Calculated properties

| crystal | symmetry | system | functional | remark | result |
|---|---|---|---|---|---|
| tetragonal BeZn2HgTe4 | P-42m | - | r²SCAN+rVV10 | - | formation energy -0.4 eV per atom |
| hexagonal InAuHf | P-62m | - | DFT (r2SCAN) | - | density 13.43 g/cm³; energy above competing phases 126 meV/atom; cohesive energy 4.46 eV/atom; states at Fermi level 0.30 per eV per atom |
| hexagonal ZrZn2ON2 | P6_3mc | - | hybrid DFT (HSE06) | - | theoretical band gap 2.8 eV |
| Ni5Pt3 | Cmmm | - | DFT (r2SCAN) | - | formation energy -0.1 eV per atom |
| tetragonal Pt3IrSi2 | I-42d | - | DFT (r2SCAN) | - | shear modulus 95 GPa; Young's modulus 253 GPa |
| In2SeS | Pmn21 | - | DD-RSH-CAM with spin-orbit coupling | - | theoretical band gap 1.7 eV |
| rhombohedral BiNaO3 | R-3c | spin polarization neglected | r²SCAN+rVV10 | - | formation energy -1.3 eV per atom |
| V5Ru | Cmmm | - | DFT (r2SCAN) | - | bulk modulus 223 GPa |
| hexagonal VTi2C3 | P6_3/mmc | - | DFT (PBEsol) | - | density 5.34 g/cm³; energy above competing phases 40 meV/atom; states at Fermi level 0.55 per eV per atom |
| tetragonal Ni8Tb3CsAs8 | P4/mmm | - | DFT (r2SCAN) | - | volume 18 Å³ per atom |
| tetragonal Ti7PdSr16O32 | P4/mmm | - | r²SCANh | - | volume 13 Å³ per atom |
| triclinic IrRhBi2Ba4O10 | P-1 | - | DFT (r2SCAN) | - | formation energy -1.9 eV per atom |
| monoclinic TaSbO5 | Cc | V_O^{0} center | r²SCAN with the RPA's correction | - | energy of a vacancy of O with the RPA's correction 2.88 eV |
| orthorhombic In2Rb2Te3Se (001) surface | Fmm2 | - | r²SCAN+rVV10 | - | surface energy 0.3 J/m² |
| orthorhombic CuNi2Y3Si5Se | Pmmn | - | DFT (r2SCAN) | - | formation energy -0.9 eV per atom |
| hexagonal Ge2MoN4 | P-6m2 | - | DFT (r2SCAN) | - | bulk modulus 92 GPa |
| hexagonal Sn2Hf11N10 | P-6m2 | - | DFT (r2SCAN) | - | formation energy -1.7 eV per atom |
| orthorhombic BeHgF4 | Cmcm | - | DFT (r2SCAN) | - | bulk modulus 26 GPa |
| tetragonal Ba3O4 | I4/mmm | - | DFT (r2SCAN) | - | shear modulus 35 GPa; Young's modulus 89 GPa |
| PdSiTe2 | I-42d | - | hybrid DFT (HSE06) | - | theoretical band gap 0.0 eV |
| tetragonal Lu2Ba3O5I2 | I4/mmm | - | DFT (r2SCAN) | - | bulk modulus 33 GPa |
| tetragonal Cd10P2O4S9F4 (001) surface | I-4 | - | band alignment in G0W0 (on r²SCAN's bands) | - | ionisation energy by G0W0 at the most stable face 8.46 eV; electron affinity by G0W0 5.88 eV |
| tetragonal AlNb | P4/mmm | - | DFT (r2SCAN) | - | formation energy -0.3 eV per atom |
| monoclinic double perovskite NbYSr2O6 (001) surface | - | - | DFT (r2SCAN) | - | surface energy 1.1 J/m² |
| monoclinic Fe2MgO3 | C2/c | - | r²SCAN+U | - | shear modulus 79 GPa; Young's modulus 205 GPa |
| Ag3ThO4 | Pm-3n | - | DFT (r2SCAN) | - | shear modulus 12 GPa; Young's modulus 36 GPa |
| Pb2MgZn7Sn2O8 | Cm | - | DFT (r2SCAN) | - | magnetic moment 0.0 μB per atom |
| triclinic W8Cu8BiBa15O48 | P1 | - | r²SCAN+U | the magnetic order is undecided | largest atomic moment 0.68 μB |
| cubic ZnCa3O4 | I-43m | - | DFT (r2SCAN) | - | magnetic moment 0.0 μB per atom |
| tetragonal ZnMgRb2F6 | P4/mmm | - | DFT (r2SCAN) | - | magnetic moment 0.0 μB per atom |
| CuAu-I Ga0.5Al0.5As | - | - | DFT (r2SCAN) | - | density 4.48 g/cm³; energy above competing phases 4 meV/atom; cohesive energy 3.58 eV/atom |
| triclinic SnPbKRbBr2Cl4 (11-2) surface | P-1 | - | r²SCAN+rVV10 | perhaps lowered by a distortion | surface energy 0.2 J/m² |